DFT results

S-site Se (3-fold site) in LiMn3S4F2 in P-3m1 (1/12 substitution) was studied in DFT-HSE06, where its DOS within ~0.4 eV of EF equals 0.151 states/eV per atom, its spin polarisation of the electronic states near the Fermi level equals 99.59 %, its total spin moment ms of the cell equals 36 μB and its maximum spin magnetic moment on a single atom equals 4.314 μB. Within HISS, CdHgSSe(100) in Pmn21 (film thickness 6.3 Å) is found to have a theoretical band gap Eg of 2.68 eV.